crystal	functional	remark	result
69.1In2O3-14.1SnO2-16.7ZnO glass (mol%)	r2SCAN+rVV10	a learned potential made the glass	constant-volume specific heat (harmonic approximation, 500 K) 0.423 J/g·K; constant-volume specific heat (harmonic approximation, 600 K) 0.435 J/g·K
Si77N23 glass (mass density 2.402 g cm⁻³)	r2SCAN+rVV10	a learned potential made the glass	constant-volume specific heat (harmonic approximation, 100 K) 0.255 J/g·K; constant-volume specific heat (harmonic approximation, 150 K) 0.423 J/g·K; constant-volume specific heat (harmonic approximation, 200 K) 0.554 J/g·K; constant-volume specific heat (harmonic approximation, 250 K) 0.652 J/g·K; constant-volume specific heat (harmonic approximation, 300 K) 0.724 J/g·K; constant-volume specific heat (harmonic approximation, 400 K) 0.819 J/g·K
Ge7Sb25Se68 glass	r2SCAN+rVV10	a learned potential made the glass	constant-volume specific heat (harmonic approximation, 500 K) 0.275 J/g·K; constant-volume specific heat (harmonic approximation, 600 K) 0.277 J/g·K
Ge26S74 glass	r2SCAN+rVV10	a learned potential made the glass	constant-volume specific heat (harmonic approximation, 100 K) 0.291 J/g·K; constant-volume specific heat (harmonic approximation, 150 K) 0.385 J/g·K; constant-volume specific heat (harmonic approximation, 200 K) 0.447 J/g·K; constant-volume specific heat (harmonic approximation, 250 K) 0.487 J/g·K; constant-volume specific heat (harmonic approximation, 300 K) 0.512 J/g·K; constant-volume specific heat (harmonic approximation, 400 K) 0.541 J/g·K
amorphous Sn51In49 oxide	r2SCAN+rVV10	a learned potential made the glass	constant-volume specific heat (harmonic approximation, 100 K) 0.160 J/g·K; constant-volume specific heat (harmonic approximation, 150 K) 0.234 J/g·K; constant-volume specific heat (harmonic approximation, 200 K) 0.292 J/g·K; constant-volume specific heat (harmonic approximation, 250 K) 0.335 J/g·K; constant-volume specific heat (harmonic approximation, 300 K) 0.366 J/g·K; constant-volume specific heat (harmonic approximation, 400 K) 0.405 J/g·K
amorphous Sb16Te84	r2SCAN+rVV10	a learned potential made the glass	constant-volume specific heat (harmonic approximation, 100 K) 0.170 J/g·K; constant-volume specific heat (harmonic approximation, 150 K) 0.184 J/g·K; constant-volume specific heat (harmonic approximation, 200 K) 0.189 J/g·K; constant-volume specific heat (harmonic approximation, 250 K) 0.192 J/g·K; constant-volume specific heat (harmonic approximation, 300 K) 0.193 J/g·K; constant-volume specific heat (harmonic approximation, 400 K) 0.195 J/g·K
amorphous Hf91Zr9 oxynitride with 46% N	r2SCAN+rVV10	a learned potential made the glass	constant-volume specific heat (harmonic approximation, 500 K) 0.299 J/g·K; constant-volume specific heat (harmonic approximation, 600 K) 0.309 J/g·K
Hf0.53Y0.47O1.24N0.35 glass	r2SCAN+rVV10	a learned potential made the glass	constant-volume specific heat (harmonic approximation, 100 K) 0.137 J/g·K; constant-volume specific heat (harmonic approximation, 150 K) 0.202 J/g·K; constant-volume specific heat (harmonic approximation, 200 K) 0.251 J/g·K; constant-volume specific heat (harmonic approximation, 250 K) 0.287 J/g·K; constant-volume specific heat (harmonic approximation, 300 K) 0.313 J/g·K; constant-volume specific heat (harmonic approximation, 400 K) 0.345 J/g·K
amorphous B52N21H17Si10 at 1.729 g/cm³	r2SCAN+rVV10	a learned potential made the glass	constant-volume specific heat (harmonic approximation, 500 K) 1.48 J/g·K; constant-volume specific heat (harmonic approximation, 600 K) 1.62 J/g·K
80.2TiO2-19.8Bi2O3 glass (mol%)	r2SCAN+rVV10	a learned potential made the glass	constant-volume specific heat (harmonic approximation, 500 K) 0.483 J/g·K; constant-volume specific heat (harmonic approximation, 600 K) 0.499 J/g·K
39.9La2O3-60.1HfO2 glass (mol%)	r2SCAN+rVV10	a learned potential made the glass	constant-volume specific heat (harmonic approximation, 500 K) 0.340 J/g·K; constant-volume specific heat (harmonic approximation, 600 K) 0.348 J/g·K
amorphous Sn66Zn27Hf7 oxide	r2SCAN+rVV10	a learned potential made the glass	constant-volume specific heat (harmonic approximation, 100 K) 0.163 J/g·K; constant-volume specific heat (harmonic approximation, 150 K) 0.242 J/g·K; constant-volume specific heat (harmonic approximation, 200 K) 0.303 J/g·K; constant-volume specific heat (harmonic approximation, 250 K) 0.348 J/g·K; constant-volume specific heat (harmonic approximation, 300 K) 0.382 J/g·K; constant-volume specific heat (harmonic approximation, 400 K) 0.424 J/g·K
Ge35Te50Se15 glass	r2SCAN+rVV10	a learned potential made the glass	constant-volume specific heat (harmonic approximation, 100 K) 0.188 J/g·K; constant-volume specific heat (harmonic approximation, 150 K) 0.215 J/g·K; constant-volume specific heat (harmonic approximation, 200 K) 0.228 J/g·K; constant-volume specific heat (harmonic approximation, 250 K) 0.234 J/g·K; constant-volume specific heat (harmonic approximation, 300 K) 0.238 J/g·K; constant-volume specific heat (harmonic approximation, 400 K) 0.242 J/g·K
amorphous C70H30 at 2.146 g/cm³	r2SCAN+rVV10	a learned potential made the glass	constant-volume specific heat (harmonic approximation, 100 K) 0.154 J/g·K; constant-volume specific heat (harmonic approximation, 150 K) 0.314 J/g·K; constant-volume specific heat (harmonic approximation, 200 K) 0.493 J/g·K; constant-volume specific heat (harmonic approximation, 250 K) 0.680 J/g·K; constant-volume specific heat (harmonic approximation, 300 K) 0.867 J/g·K; constant-volume specific heat (harmonic approximation, 400 K) 1.21 J/g·K
94.2SiO2·5.8P2O5 glass	r2SCAN+rVV10	a learned potential made the glass	constant-volume specific heat (harmonic approximation, 100 K) 0.260 J/g·K; constant-volume specific heat (harmonic approximation, 150 K) 0.409 J/g·K; constant-volume specific heat (harmonic approximation, 200 K) 0.535 J/g·K; constant-volume specific heat (harmonic approximation, 250 K) 0.641 J/g·K; constant-volume specific heat (harmonic approximation, 300 K) 0.731 J/g·K; constant-volume specific heat (harmonic approximation, 400 K) 0.870 J/g·K
80SnO2·12SiO2·8ZnO glass	r2SCAN+rVV10	a learned potential made the glass	constant-volume specific heat (harmonic approximation, 100 K) 0.164 J/g·K; constant-volume specific heat (harmonic approximation, 150 K) 0.246 J/g·K; constant-volume specific heat (harmonic approximation, 200 K) 0.311 J/g·K; constant-volume specific heat (harmonic approximation, 250 K) 0.361 J/g·K; constant-volume specific heat (harmonic approximation, 300 K) 0.398 J/g·K; constant-volume specific heat (harmonic approximation, 400 K) 0.447 J/g·K